formula  case  theory  remark  log₁₀ of the equilibrium fractional surface coverage of the undissociated molecule at 250 °C, reactions excluded
amorphous SiO2 film surface with an areal OH density of 4.1/nm²  bis(cyclopentadienyl)dimethylhafnium adsorbed on a full inhibitor layer of trimethoxy(propyl)silane (bound by Si(nPr)(OMe)3 + H* → SiC5H13O2* + CH4O; 2.8 per nm²), less one molecule per cell,, surface cell area 1.45 nm², p = 10 Pa  transition-state theory on r²SCAN+rVV10  not checked against measurements; one patch of a glass that a learned potential made; the slab has a lower form; with estimated vibrations  -7.4